Computed values

When a (100)-oriented RuMg3 surface [I4/mmm, tetragonal] (8.2 Å film) is calculated with hybrid DFT (HSE06), the calculated electronic band gap is 0.00 eV. We ran rev-vdW-DF2 on an antimony dopant on an arsenic site (Sb_As) (4-fold site) in Rh4TiCa2As3 [P-4m2, tetragonal] (1 in 9) (remark: doubtful: it includes the strain energy of another functional's geometry) and found that its energy of substitution is 0.63 eV. When a neutral S vacancy (site 1 of 10) in Hf2Zr2NbS10 [P3m1] (45-atom cell, from the pure elements) is calculated with DFT (r2SCAN) (remark: doubtful: it includes the strain energy of another functional's geometry), the E_form is 3.67 eV. We ran PET-OMAD-S (machine-learned potential) on a selenium dopant on a tellurium site (Se_Te) (4-fold site) in rhombohedral Ir3Te8 (1 in 32) and found that its energy of substitution is 0.14 eV. When a (100)-oriented Ni8Co4Fe surface [C2/m, monoclinic] (11.7 Å film) is calculated with DFT (r2SCAN), the mean density of states in a window of roughly ±0.2 eV centred on EF is 0.884 states/eV per atom, the near-EF spin polarization is -67.56 % and the highest spin moment of any atom is 3.045 Bohr magnetons. We ran SCAN on neutral interstitial oxygen (O_i) in HfGeO4 [P21212, orthorhombic] (24-atom cell) and found that its calculated widest gap in the density of states around EF is 3.423 eV and its calculated E_LUMO − E_HOMO is 3.423 eV. We ran DFT (PBEsol) on a molybdenum dopant on a niobium site (Mo_Nb) (next to 2 C and 4 N) in Nb3TiC2N2 [I4/mmm, tetragonal] (1 in 12) and found that its mean density of states in a window of roughly ±0.4 eV centred on EF is 0.429 states/eV per atom. When Zn5S2SeTe2 [I-4m2, tetragonal] is calculated with hybrid DFT (HSE06), the calculated electronic band gap is 1.93 eV. When a (001)-oriented CuNi4Se8 surface [F-43m, cubic] (9.9 Å film) is calculated with vdW-DF3-opt2 (remark: doubtful: it includes the strain energy of another functional's geometry), the surface formation energy is 0.46 J m-2. We ran DFT (PBEsol) on Sc substituting for Sn in ilmenite CdSnO3 [R-3] (1 in 8) and found that its cell spin magnetic moment is 1 Bohr magnetons and its highest spin moment of any atom is 0.100 Bohr magnetons. When the (100) surface of MgHgTe2 [Pmn21] (11.5 Å film) is calculated with DFT (PBEsol), the conduction band minimum below the vacuum level is 4.03 eV. When a (100)-oriented AlRh2Ta surface [I4/mmm, tetragonal] (10.1 Å film) is calculated with HSEsol, the workfunction is 4.71 eV. When a (110)-oriented TiZnO3 surface [Cmc21, orthorhombic] (11.8 Å film) is calculated with WC (remark: doubtful: it includes the strain energy of another functional's geometry), the surface formation energy is 1.21 J m-2. When Cu substituting for Ga in Ti2GaC MAX phase [P63/mmc] (12.5% Cu) is calculated with DFT (r2SCAN), the lattice constant a is 3.060 Å, the cell length c is 13.38 Å, the average of the 12 shortest interatomic distances from the doping site is 2.932 Å and the lattice volume change on a per-atom basis is -0.336 %. When a (001)-oriented AuPtCa4 surface [C2/c, monoclinic] (8.2 Å film) is calculated with DFT (PBEsol), the calculated electronic band gap is 0.00 eV. We ran MS2 on ScInSe2 [R-3m] and found that its calculated minimum vertical band gap is 1.093 eV. We ran hybrid DFT (HSE06) on the (010) surface of K2CaSn2S4 [C2/m] (6.0 Å film) and found that its conduction band minimum below the vacuum level is 2.02 eV. When a neutral oxygen interstitial defect (O_i) in ordered MoP0.75As1.25 [Cm, monoclinic] (36-atom cell) is calculated with hybrid DFT (HSE06), the mean density of states in a window of roughly ±0.4 eV centred on EF is 0.207 states/eV per atom. We ran DFT (LDA) on Y4InSe3 [I4/mmm] (remark: doubtful: it includes the strain energy of another functional's geometry) and found that its enthalpy of formation is -1.57 eV per atom. When a (001)-oriented Ra2GeO4 surface [I4/mmm, tetragonal] (13.3 Å film) is calculated with DFT (r2SCAN), the conduction band minimum below the vacuum level is 0.59 eV. When the (001) surface of BeTlBr3 [C2/m] (21.7 Å film) is calculated with hybrid DFT (HSE06), the calculated minimum vertical band gap is 4.824 eV. When Al3Ni2Ru [P4/mmm, tetragonal] is calculated with DFT (PBEsol), the bulk modulus B0 is 185 GPa. We ran DFT (PBEsol) on a gold dopant on a chromium site (Au_Cr) in rock-salt CrN (1 in 16) (remark: not the ground state) and found that its energy of substitution is 6.27 eV. When Al6AsSb5 [C2, monoclinic] is calculated with TPSS (remark: doubtful), the CBM effective mass is 0.26 m_e.